Relaxed structures from a DFT study of interstitial C near the interface of Al2O3 on 4H-SiC(0001)

They can include metastable forms and reference structures, such as a clean host or a free molecule. Learned potentials proposed many of the starting structures, and made any amorphous part.

A periodic cell (Al50C76H4O81Si75, charge -1, net moment 1 μB), relaxed in r2SCAN:
286
Lattice="11.0974 0 0 -0.4268 11.0892 0 0.2194 0.2714 24.2736" pbc="T T T"
C 8.197 0.788 0.102
C 4.296 4.423 0.128
C 10.339 3.08 0.247
C 7.326 3.726 0.244
C 6.503 6.663 0.247
C 0.443 8.201 0.188
C 5.598 9.616 0.188
C 0.115 0.116 0.284
C 5.192 1.5 0.287
C 2.267 2.31 0.298
C 3.444 7.489 0.279
C 8.692 8.922 0.253
C 2.597 10.422 0.338
C 1.298 5.228 0.386
C 9.469 5.972 0.435
Si 6.504 0.256 0.784
Si 8.618 2.509 0.796
Si 5.61 3.258 0.822
Si 4.755 6.168 0.751
Si 6.907 8.4 0.798
Si 9.037 10.691 0.817
Si 0.487 1.853 0.881
Si 2.663 4.04 0.942
Si 7.739 5.439 0.906
Si 1.709 7.008 0.86
Si 3.939 9.179 0.915
Si 0.879 9.874 0.904
Si 3.519 1.046 0.96
Si 9.925 7.697 0.973
Si 10.717 4.738 1.071
C 6.48 0.293 2.715
C 8.611 2.512 2.733
C 5.606 3.258 2.743
C 4.746 6.213 2.704
C 6.919 8.436 2.722
C 9.044 10.669 2.737
C 3.486 1.048 2.815
C 0.516 1.81 2.778
C 2.629 4.011 2.814
C 7.741 5.463 2.797
C 1.757 6.963 2.776
C 9.888 7.703 2.838
C 3.903 9.188 2.788
C 0.913 9.914 2.793
C 10.724 4.738 2.899
Si 1.769 0.552 3.412
Si 9.885 1.3 3.387
Si 6.899 2.022 3.359
Si 3.919 2.781 3.422
Si 9.003 4.227 3.438
Si 6.024 4.985 3.384
Si 3.055 5.746 3.399
Si 8.169 7.197 3.409
Si 5.198 7.935 3.36
Si 2.195 8.682 3.415
Si 10.302 9.435 3.419
Si 7.332 10.162 3.366
Si 4.356 10.901 3.405
Si 0.928 3.513 3.456
Si 0.067 6.477 3.462
C 1.767 0.55 5.304
C 9.879 1.298 5.294
C 6.887 2.026 5.276
C 3.906 2.773 5.313
C 0.922 3.508 5.336
C 9.012 4.241 5.327
C 6.026 4.99 5.29
C 3.05 5.735 5.303
C 0.063 6.471 5.341
C 8.165 7.204 5.307
C 5.186 7.94 5.275
C 2.196 8.681 5.311
C 10.301 9.433 5.309
C 7.319 10.16 5.275
C 4.335 10.901 5.297
Si 6.467 0.301 5.911
Si 3.477 1.043 5.922
Si 0.488 1.78 5.934
Si 8.585 2.518 5.93
Si 5.617 3.266 5.921
Si 2.629 4.009 5.941
Si 10.727 4.74 5.948
Si 7.732 5.48 5.932
Si 4.756 6.222 5.927
Si 1.772 6.958 5.948
Si 9.871 7.705 5.935
Si 6.886 8.439 5.92
Si 3.908 9.173 5.922
Si 0.914 9.913 5.93
Si 9.019 10.661 5.92
C 6.453 0.299 7.8
C 3.47 1.044 7.806
C 0.485 1.777 7.818
C 8.575 2.521 7.824
C 5.614 3.271 7.813
C 2.622 4.005 7.83
C 10.723 4.738 7.832
C 7.737 5.485 7.82
C 4.752 6.223 7.822
C 1.767 6.95 7.837
C 9.869 7.705 7.814
C 6.876 8.44 7.814
C 3.899 9.175 7.82
C 0.913 9.904 7.814
C 9.013 10.66 7.806
Si 8.147 0.789 8.442
Si 5.181 1.543 8.428
Si 2.195 2.277 8.445
Si 10.289 3.004 8.439
Si 8.583 8.934 8.446
Si 2.615 10.409 8.447
Si 10.729 11.134 8.438
Si 7.309 3.776 8.476
Si 4.332 4.496 8.457
Si 1.333 5.225 8.472
Si 9.442 5.986 8.457
Si 6.461 6.712 8.466
Si 3.472 7.453 8.466
Si 0.479 8.178 8.458
Si 5.602 9.67 8.468
C 8.126 0.782 10.336
C 5.171 1.553 10.297
C 10.274 2.991 10.318
C 9.452 6 10.332
C 8.576 8.939 10.323
C 2.608 10.417 10.343
C 10.73 11.119 10.324
C 2.194 2.28 10.35
C 7.309 3.792 10.407
C 4.324 4.489 10.359
C 1.322 5.207 10.382
C 6.462 6.71 10.352
C 3.46 7.451 10.367
C 0.483 8.166 10.354
C 5.589 9.671 10.383
Si 3.478 1.053 10.936
Si 0.474 1.765 10.905
Si 8.564 2.501 10.899
Si 9.002 10.653 10.921
Si 6.41 0.317 10.984
Si 5.597 3.256 10.979
Si 2.617 3.999 10.962
Si 10.68 4.725 10.967
Si 4.761 6.224 10.965
Si 1.753 6.925 10.979
Si 9.858 7.723 10.972
Si 6.875 8.432 11.006
Si 3.88 9.179 10.98
Si 0.912 9.886 10.958
Si 7.776 5.545 11.054
H 0.489 1.732 12.383
H 4.73 6.194 12.458
O 6.214 0.456 12.626
O 3.582 1.115 12.597
O 8.472 2.407 12.558
O 2.735 3.995 12.639
O 10.535 4.64 12.551
O 1.835 6.881 12.64
O 9.752 7.892 12.624
O 6.913 8.312 12.603
O 3.767 9.292 12.625
O 0.907 9.702 12.605
O 9.088 10.722 12.555
O 5.543 3.128 12.651
O 7.972 5.726 12.683
Al 3.842 2.76 13.638
Al 8.095 7.439 13.571
Al 4.273 10.91 13.563
Al 6.898 2.24 13.663
Al 9.327 4.075 13.703
Al 2.053 8.503 13.675
Al 10.181 9.412 13.717
Al 9.576 1.03 13.773
Al 2.561 5.406 13.939
O 10.308 2.613 14.217
O 10.505 11.114 14.42
O 7.686 3.704 14.538
O 7.962 0.975 14.583
O 4.926 1.683 14.648
O 8.713 8.874 14.638
O 2.744 10.164 14.605
O 2.931 7.079 14.716
O 2.057 1.736 14.757
O 3.834 4.276 14.779
O 0.5 8.741 14.771
Al 1.136 11.072 14.818
O 1.21 4.603 14.92
O 5.274 10.247 15.037
Al 0.728 2.844 15.063
O 9.668 5.221 15.106
O 7.544 6.824 15.23
Al 7.734 5.106 15.663
Al 6.665 11.138 15.763
Al 0.09 5.566 15.918
Al 3.942 9.539 16.02
Al 8.13 8.337 16.245
Al 4.689 1.455 16.398
Al 4.341 4.354 16.474
Al 2.874 7.162 16.479
O 6.139 4.371 16.561
O 1.013 6.894 16.616
Al 0.419 8.636 16.62
O 0.657 10.665 16.594
O 11.132 2.421 16.694
O 6.395 1.401 16.783
O 2.358 8.882 16.821
O 4.558 7.946 16.865
O 7.376 9.991 16.909
O 3.655 11.023 16.98
O 9.721 8.427 17.104
O 4.024 2.802 17.336
O 8.552 4.831 17.319
O 3.196 5.545 17.252
Al 7.003 2.988 17.448
Al 0.437 0.959 17.549
Al 9.94 3.566 17.602
O 0.158 4.81 17.553
O 8.629 2.321 17.65
Al 2.112 10.504 17.742
O 7.244 7.371 17.757
O 2.06 1.113 18.211
Al 1.732 5.285 18.33
Al 5.584 7.703 18.305
Al 8.34 6.166 18.456
O 0.529 8.928 18.613
Al 7.106 10.263 18.68
O 10.406 0.399 18.807
Al 9.888 8.632 18.927
Al 3.256 2.201 18.977
O 5.551 9.433 18.967
O 6.469 3.389 19.095
O 2.139 3.694 19.117
Al 9.083 1.603 19.297
O 10.18 3.086 19.322
O 9.706 6.9 19.321
O 2.699 9.997 19.289
O 7.442 0.797 19.461
O 4.784 1.17 19.472
O 8.267 9.273 19.526
O 5.276 6.359 19.591
O 1.648 6.512 19.654
Al 4.303 10.477 19.736
Al 1.813 8.435 19.795
O 7.882 5.401 19.937
Al 0.682 3.142 20
Al 6.187 4.842 20.153
Al 6.097 2.101 20.263
C 1.26 1.423 20.643
O 3.415 8.171 20.58
Al 10.513 11.21 20.617
O 2.673 1.455 20.728
Al 9.345 6.169 20.95
O 10.194 9.482 20.894
O 4.939 3.465 21.031
O 9.54 1.096 21.099
Al 4.404 6.923 21.119
O 0.58 4.351 21.213
Al 1.462 5.908 21.43
Al 8.493 9.157 21.383
O 1.387 9.069 21.492
O 4.495 10.314 21.491
O 3.317 5.587 21.664
O 10.955 6.874 21.717
O 8.294 7.401 21.708
O 7.252 2.332 21.759
O 5.747 7.902 21.868
O 7.261 10.347 21.924
O 6.456 5.209 21.978
O 9.219 4.68 22.087
Al 3.031 9.317 22.051
Al 8.292 0.93 22.341
Al 2.115 1.086 22.451
Al 4.017 4.11 22.451
Al -0.035 8.56 22.46
Al 5.753 9.608 22.494
Al 7.627 3.951 22.557
Al 6.901 6.818 22.595
Al 10.825 4.249 22.775
O 0.535 0.562 23.104
O 2.759 2.686 23.063
O 3.543 8.02 23.122
O 9.369 9.208 23.105
O 2.693 10.826 23.116
O 1.194 5.289 23.248
H 5.341 1.749 23.465
H 9.745 6.297 23.622

A periodic cell (Al50C76H4O81Si75, charge -2), relaxed in r2SCAN:
286
Lattice="11.0974 0 0 -0.4268 11.0892 0 0.2194 0.2714 24.2736" pbc="T T T"
C 8.168 0.771 0.098
C 0.079 0.052 0.249
C 10.302 3.06 0.233
C 7.302 3.723 0.222
C 4.275 4.434 0.162
C 6.489 6.644 0.219
C 0.434 8.201 0.199
C 5.581 9.603 0.2
C 5.174 1.491 0.307
C 2.265 2.289 0.335
C 1.277 5.177 0.3
C 3.434 7.497 0.274
C 8.668 8.904 0.256
C 9.449 5.965 0.413
C 2.588 10.427 0.352
Si 4.742 6.169 0.746
Si 6.481 0.244 0.788
Si 0.449 1.838 0.831
Si 8.599 2.501 0.775
Si 5.594 3.252 0.814
Si 1.693 6.977 0.804
Si 6.887 8.381 0.789
Si 8.996 10.667 0.811
Si 7.727 5.428 0.886
Si 3.923 9.176 0.924
Si 0.877 9.856 0.916
Si 3.513 1.034 0.998
Si 2.638 4.031 0.957
Si 10.687 4.709 0.994
Si 9.909 7.679 0.958
C 6.466 0.278 2.722
C 0.501 1.774 2.744
C 8.591 2.497 2.723
C 5.595 3.248 2.741
C 4.736 6.207 2.702
C 1.746 6.936 2.741
C 6.905 8.418 2.717
C 9.029 10.653 2.73
C 3.478 1.033 2.843
C 2.614 3.999 2.82
C 7.729 5.451 2.783
C 9.876 7.686 2.828
C 3.892 9.177 2.796
C 0.905 9.898 2.797
C 10.717 4.722 2.851
Si 1.758 0.535 3.41
Si 9.868 1.285 3.37
Si 6.885 2.01 3.355
Si 3.909 2.77 3.423
Si 0.906 3.493 3.427
Si 8.997 4.214 3.41
Si 6.014 4.973 3.374
Si 3.043 5.734 3.389
Si 0.056 6.452 3.432
Si 8.158 7.181 3.396
Si 5.186 7.923 3.359
Si 2.183 8.658 3.4
Si 10.29 9.417 3.409
Si 7.317 10.146 3.36
Si 4.346 10.887 3.416
C 1.754 0.537 5.302
C 9.868 1.284 5.282
C 6.875 2.013 5.273
C 3.896 2.762 5.313
C 0.907 3.49 5.316
C 9.004 4.228 5.307
C 6.016 4.977 5.283
C 3.04 5.722 5.295
C 0.054 6.453 5.321
C 8.154 7.19 5.296
C 5.176 7.926 5.274
C 2.184 8.663 5.3
C 10.289 9.419 5.3
C 7.308 10.146 5.271
C 4.325 10.886 5.305
Si 6.457 0.288 5.91
Si 3.466 1.032 5.92
Si 0.475 1.767 5.925
Si 8.575 2.506 5.916
Si 5.607 3.254 5.917
Si 2.615 3.995 5.928
Si 10.716 4.724 5.93
Si 7.724 5.466 5.918
Si 4.746 6.208 5.92
Si 1.76 6.942 5.936
Si 9.862 7.689 5.919
Si 6.877 8.423 5.913
Si 3.896 9.157 5.917
Si 0.903 9.898 5.92
Si 9.009 10.648 5.909
C 6.443 0.285 7.798
C 3.46 1.033 7.804
C 0.475 1.766 7.81
C 8.565 2.509 7.812
C 5.605 3.258 7.809
C 2.612 3.992 7.819
C 10.715 4.725 7.817
C 7.729 5.472 7.807
C 4.743 6.208 7.817
C 1.757 6.936 7.824
C 9.861 7.693 7.799
C 6.868 8.425 7.806
C 3.888 9.16 7.813
C 0.904 9.892 7.806
C 9.003 10.649 7.797
Si 8.137 0.778 8.437
Si 5.172 1.53 8.427
Si 2.186 2.266 8.441
Si 10.278 2.992 8.431
Si 9.434 5.974 8.442
Si 0.47 8.164 8.445
Si 8.575 8.922 8.436
Si 2.607 10.398 8.442
Si 10.719 11.122 8.428
Si 7.301 3.764 8.467
Si 4.322 4.482 8.453
Si 1.325 5.213 8.46
Si 6.454 6.698 8.458
Si 3.462 7.438 8.458
Si 5.593 9.653 8.461
C 8.113 0.774 10.33
C 5.163 1.541 10.295
C 2.186 2.272 10.348
C 10.261 2.981 10.31
C 9.446 5.992 10.313
C 6.457 6.696 10.346
C 0.476 8.153 10.337
C 8.569 8.931 10.313
C 2.602 10.407 10.337
C 10.72 11.11 10.312
C 7.3 3.784 10.393
C 4.316 4.476 10.355
C 1.319 5.197 10.367
C 3.451 7.437 10.356
C 5.58 9.65 10.37
Si 3.472 1.045 10.939
Si 0.464 1.756 10.897
Si 8.546 2.494 10.9
Si 10.678 4.719 10.946
Si 0.902 9.874 10.941
Si 8.99 10.649 10.915
Si 6.396 0.295 10.982
Si 5.593 3.245 10.982
Si 2.61 3.991 10.967
Si 7.777 5.534 11.043
Si 4.754 6.211 10.957
Si 1.746 6.914 10.973
Si 9.852 7.715 10.96
Si 6.87 8.418 11.001
Si 3.871 9.163 10.972
H 0.48 1.723 12.372
H 4.725 6.188 12.449
O 10.554 4.654 12.527
O 9.067 10.736 12.546
O 6.183 0.384 12.611
O 3.576 1.106 12.601
O 8.436 2.417 12.556
O 5.548 3.132 12.647
O 2.723 3.997 12.645
O 1.831 6.878 12.632
O 9.752 7.896 12.609
O 6.92 8.291 12.597
O 3.751 9.266 12.617
O 0.889 9.686 12.581
O 7.998 5.708 12.67
Al 4.265 10.876 13.539
Al 8.118 7.445 13.576
Al 6.884 2.334 13.719
Al 3.772 2.748 13.682
Al 9.325 4.139 13.683
Al 2.034 8.506 13.676
Al 10.2 9.44 13.696
Al 9.557 1.063 13.757
Al 2.556 5.421 13.952
O 10.298 2.648 14.168
O 10.532 11.164 14.361
O 7.94 1.02 14.593
O 7.7 3.77 14.561
O 8.733 8.906 14.621
O 2.729 10.195 14.58
O 4.957 1.748 14.654
O 2.087 1.819 14.714
O 2.914 7.092 14.719
O 3.85 4.311 14.786
O 0.488 8.747 14.751
Al 1.15 11.142 14.823
O 1.215 4.62 14.933
O 9.712 5.278 15.049
Al 0.698 2.876 15.052
O 5.238 10.293 15.058
O 7.576 6.848 15.231
Al 7.828 5.146 15.728
Al 6.647 11.169 15.768
Al 0.096 5.571 15.955
Al 3.902 9.586 16.045
Al 8.158 8.397 16.239
Al 4.671 1.461 16.381
Al 4.366 4.394 16.483
Al 2.859 7.182 16.489
O 0.652 10.721 16.543
O 11.077 2.429 16.648
O 0.99 6.933 16.609
Al 0.409 8.669 16.594
O 6.181 4.381 16.663
O 6.367 1.405 16.831
O 4.56 7.987 16.85
O 2.35 8.903 16.801
O 7.373 10.018 16.883
O 3.565 11.074 16.981
O 9.736 8.494 17.131
O 3.999 2.819 17.298
O 8.767 5.044 17.306
O 3.206 5.57 17.268
Al 0.316 0.96 17.559
Al 6.895 2.961 17.603
O 0.244 4.806 17.594
Al 9.996 3.599 17.704
O 7.311 7.449 17.734
O 8.564 2.522 17.812
Al 2.012 10.488 17.796
Al 5.646 7.794 18.249
O 1.958 1.107 18.252
Al 1.77 5.299 18.412
Al 8.628 6.433 18.401
O 9.736 11.285 18.536
O 0.619 9.123 18.579
Al 7.148 10.307 18.673
Al 3.172 2.232 18.876
O 5.563 9.503 18.921
Al 9.947 8.996 18.975
O 6.343 3.498 19.241
O 2.223 3.729 19.203
Al 9.126 1.489 19.305
O 10.435 2.805 19.267
O 2.76 10.055 19.303
O 7.416 0.812 19.44
O 9.879 7.183 19.392
O 4.632 1.269 19.545
O 5.389 6.459 19.54
O 1.731 6.634 19.622
O 8.227 9.279 19.573
Al 4.351 10.554 19.731
O 8.178 5.484 19.81
Al 1.86 8.511 19.802
Al 6.503 5.103 19.994
Al 0.813 3.089 20.184
Al 5.884 2.251 20.454
O 3.46 8.23 20.605
C 1.481 1.326 20.705
O 0.387 4.682 20.88
Al 9.578 6.194 20.946
O 10.202 9.612 20.942
O 9.486 1.055 21.13
Al 4.439 6.944 21.064
Al 11.038 0.249 21.269
O 4.735 3.226 21.335
Al 1.466 5.993 21.407
Al 8.503 9.139 21.381
O 1.415 9.142 21.49
O 4.532 10.37 21.493
O 3.343 5.642 21.654
O 8.37 7.36 21.702
O 7.216 2.333 21.781
O 6.543 5.196 21.817
O -0.045 6.991 21.804
O 5.785 7.877 21.855
O 0.634 2.455 21.975
O 7.247 10.306 21.954
O 9.275 4.624 22.081
Al 3.049 9.404 22.051
Al 8.197 0.908 22.329
Al 2.085 1.207 22.517
Al 7.672 3.943 22.524
Al 3.943 4.148 22.538
Al 0.001 8.654 22.491
Al 5.738 9.573 22.505
Al 10.927 3.975 22.59
Al 6.96 6.791 22.556
O 0.124 11.286 23.046
O 1.244 5.128 23.141
O 3.595 8.122 23.134
O 9.351 9.203 23.117
O 2.713 10.908 23.143
O 2.896 2.68 23.162
H 5.29 1.748 23.489
H 9.74 6.257 23.6

A periodic cell (Al50C76H4O81Si75, charge -2), relaxed in r2SCAN:
286
Lattice="11.0974 0 0 -0.4268 11.0892 0 0.2194 0.2714 24.2736" pbc="T T T"
C 8.178 0.772 0.094
C 10.309 3.055 0.247
C 7.303 3.718 0.235
C 4.272 4.427 0.151
C 6.497 6.643 0.213
C 0.442 8.215 0.2
C 8.676 8.907 0.243
C 5.591 9.604 0.19
C 0.091 0.057 0.276
C 5.177 1.49 0.304
C 2.261 2.284 0.327
C 1.276 5.181 0.298
C 3.44 7.492 0.262
C 2.592 10.428 0.34
C 9.455 5.966 0.414
Si 4.747 6.164 0.735
Si 6.49 0.246 0.78
Si 8.604 2.497 0.78
Si 5.592 3.249 0.815
Si 1.694 6.983 0.797
Si 6.896 8.382 0.782
Si 9.013 10.671 0.814
Si 0.454 1.828 0.853
Si 2.635 4.025 0.948
Si 7.732 5.427 0.886
Si 9.918 7.684 0.949
Si 3.927 9.178 0.91
Si 0.881 9.867 0.926
Si 3.511 1.034 0.985
Si 10.69 4.709 0.999
C 6.47 0.279 2.718
C 8.595 2.497 2.728
C 5.595 3.248 2.742
C 4.74 6.205 2.695
C 1.75 6.937 2.738
C 6.91 8.419 2.713
C 9.03 10.652 2.736
C 3.48 1.033 2.837
C 0.504 1.778 2.762
C 2.614 3.998 2.815
C 7.732 5.452 2.784
C 9.88 7.689 2.824
C 3.896 9.177 2.787
C 0.913 9.899 2.808
C 10.72 4.724 2.855
Si 1.762 0.536 3.414
Si 9.871 1.284 3.375
Si 6.887 2.01 3.354
Si 3.909 2.769 3.42
Si 0.909 3.495 3.432
Si 9 4.215 3.411
Si 6.017 4.974 3.372
Si 3.046 5.734 3.383
Si 0.06 6.456 3.43
Si 8.163 7.183 3.393
Si 5.19 7.923 3.352
Si 2.189 8.659 3.4
Si 10.295 9.419 3.409
Si 7.321 10.146 3.359
Si 4.348 10.887 3.409
C 1.758 0.539 5.307
C 9.869 1.285 5.287
C 6.877 2.014 5.274
C 3.898 2.764 5.313
C 0.91 3.494 5.321
C 9.006 4.23 5.31
C 6.018 4.979 5.283
C 3.043 5.724 5.293
C 0.057 6.457 5.321
C 8.157 7.192 5.297
C 5.179 7.927 5.271
C 2.189 8.663 5.302
C 10.292 9.42 5.303
C 7.31 10.147 5.272
C 4.327 10.887 5.302
Si 6.458 0.289 5.909
Si 3.469 1.033 5.919
Si 0.478 1.769 5.925
Si 8.576 2.508 5.917
Si 5.608 3.256 5.915
Si 2.618 3.998 5.928
Si 10.719 4.728 5.93
Si 7.726 5.468 5.918
Si 4.749 6.21 5.918
Si 1.764 6.944 5.935
Si 9.865 7.692 5.919
Si 6.879 8.425 5.913
Si 3.9 9.158 5.916
Si 0.906 9.899 5.92
Si 9.011 10.649 5.91
C 6.444 0.288 7.8
C 3.463 1.036 7.805
C 0.477 1.769 7.812
C 8.567 2.512 7.815
C 5.606 3.261 7.81
C 2.614 3.996 7.821
C 10.716 4.729 7.82
C 7.731 5.475 7.81
C 4.745 6.212 7.818
C 1.76 6.939 7.826
C 9.863 7.696 7.802
C 6.869 8.428 7.81
C 3.891 9.164 7.816
C 0.906 9.894 7.808
C 9.005 10.651 7.799
Si 8.139 0.78 8.437
Si 5.174 1.534 8.427
Si 2.187 2.27 8.44
Si 10.28 2.996 8.43
Si 9.436 5.977 8.443
Si 0.473 8.168 8.446
Si 8.577 8.924 8.437
Si 2.609 10.4 8.441
Si 10.72 11.125 8.428
Si 7.302 3.767 8.468
Si 4.324 4.485 8.453
Si 1.327 5.216 8.461
Si 6.456 6.701 8.459
Si 3.465 7.442 8.459
Si 5.595 9.657 8.465
C 8.115 0.776 10.331
C 5.164 1.546 10.297
C 2.186 2.277 10.348
C 10.264 2.985 10.31
C 9.448 5.995 10.317
C 0.478 8.159 10.341
C 8.57 8.934 10.316
C 2.603 10.411 10.338
C 10.72 11.114 10.314
C 7.301 3.786 10.399
C 4.317 4.48 10.358
C 1.32 5.202 10.371
C 6.459 6.699 10.35
C 3.454 7.442 10.361
C 5.582 9.657 10.38
Si 3.471 1.049 10.936
Si 0.464 1.76 10.897
Si 8.551 2.495 10.895
Si 10.679 4.722 10.948
Si 0.903 9.88 10.942
Si 8.992 10.651 10.916
Si 6.398 0.304 10.986
Si 5.591 3.248 10.986
Si 2.611 3.995 10.966
Si 7.778 5.536 11.045
Si 4.755 6.215 10.96
Si 1.748 6.92 10.974
Si 9.854 7.719 10.963
Si 6.872 8.421 11.004
Si 3.871 9.17 10.978
H 0.477 1.728 12.374
O 10.554 4.651 12.53
H 4.725 6.19 12.452
O 9.069 10.734 12.55
O 6.19 0.418 12.621
O 3.567 1.114 12.596
O 8.445 2.41 12.553
O 2.724 4.001 12.646
O 1.833 6.886 12.635
O 9.755 7.897 12.613
O 6.924 8.293 12.601
O 3.746 9.28 12.624
O 0.891 9.701 12.585
O 5.544 3.129 12.655
O 8.002 5.707 12.675
Al 8.118 7.443 13.58
Al 4.263 10.913 13.561
Al 6.897 2.314 13.693
Al 3.767 2.746 13.68
Al 9.318 4.149 13.683
Al 2.053 8.522 13.667
Al 10.195 9.441 13.697
Al 9.555 1.067 13.758
Al 2.56 5.426 13.948
O 10.286 2.655 14.186
O 10.516 11.163 14.378
O 7.689 3.762 14.549
O 7.941 1.017 14.596
O 8.741 8.889 14.632
O 2.735 10.206 14.588
O 4.906 1.706 14.66
O 2.065 1.809 14.72
O 2.926 7.099 14.715
O 3.837 4.3 14.795
O 0.501 8.774 14.755
Al 1.138 11.128 14.815
O 1.208 4.629 14.921
Al 0.695 2.884 15.05
O 9.696 5.29 15.053
O 5.258 10.274 15.05
O 7.555 6.847 15.234
Al 7.785 5.138 15.712
Al 6.643 11.17 15.774
Al 0.092 5.59 15.932
Al 3.923 9.579 16.037
Al 8.156 8.378 16.247
Al 4.648 1.478 16.405
Al 4.341 4.389 16.497
Al 2.867 7.188 16.484
O 6.157 4.381 16.649
O 0.999 6.939 16.603
Al 0.42 8.676 16.597
O 0.647 10.728 16.561
O 11.084 2.443 16.664
O 6.353 1.415 16.815
O 2.354 8.912 16.796
O 4.561 7.981 16.861
O 7.394 10.022 16.89
O 3.599 11.06 16.981
O 9.744 8.479 17.129
O 3.986 2.83 17.341
O 8.702 4.993 17.295
O 3.193 5.58 17.266
Al 0.387 0.999 17.558
Al 6.889 2.964 17.579
O 0.213 4.832 17.566
O 8.564 2.484 17.749
Al 9.97 3.62 17.675
O 7.298 7.423 17.751
Al 2.054 10.5 17.773
O 2.011 1.117 18.235
Al 5.627 7.765 18.277
Al 1.737 5.346 18.393
Al 8.546 6.333 18.43
O 0.604 9.087 18.588
Al 7.145 10.273 18.678
O 10.349 0.357 18.765
O 5.567 9.48 18.937
Al 3.139 2.263 18.973
Al 9.964 8.779 18.974
O 6.351 3.461 19.229
O 2.168 3.784 19.204
Al 9.052 1.605 19.31
O 10.332 2.949 19.298
O 2.76 10.053 19.287
O 7.426 0.79 19.397
O 9.875 7.035 19.356
O 8.275 9.257 19.53
O 4.621 1.258 19.577
O 5.365 6.435 19.568
O 1.724 6.66 19.621
Al 4.351 10.539 19.74
O 8.126 5.414 19.842
Al 1.878 8.519 19.807
Al 6.444 5.054 20.038
Al 0.744 3.191 20.177
Al 5.862 2.247 20.464
Al 10.96 0.236 20.593
O 3.483 8.246 20.596
C 1.459 1.403 20.66
O 0.29 4.784 20.879
O 10.217 9.578 20.872
Al 9.628 6.121 20.965
O 9.488 1.095 21.075
Al 4.429 6.952 21.11
O 4.713 3.294 21.269
Al 1.441 6.04 21.428
Al 8.53 9.12 21.376
O 1.439 9.178 21.473
O 4.551 10.374 21.498
O 3.309 5.652 21.667
O 8.389 7.334 21.663
O 7.202 2.315 21.777
O -0.04 7.062 21.81
O 0.646 2.522 21.902
O 6.523 5.187 21.853
O 5.807 7.883 21.857
O 7.278 10.308 21.918
O 9.255 4.602 22.117
Al 3.064 9.416 22.062
Al 8.256 0.903 22.32
Al 1.968 1.159 22.499
Al 7.652 3.928 22.545
Al 3.898 4.135 22.531
Al 6.984 6.789 22.547
Al 0.016 8.755 22.488
Al 5.772 9.584 22.494
Al 10.909 3.968 22.618
O 2.862 2.643 23.142
O 1.22 5.135 23.137
O 3.595 8.096 23.114
O 9.35 9.196 23.098
O 2.708 10.907 23.131
O 0.109 11.294 23.094
H 5.292 1.743 23.486
H 9.749 6.267 23.601
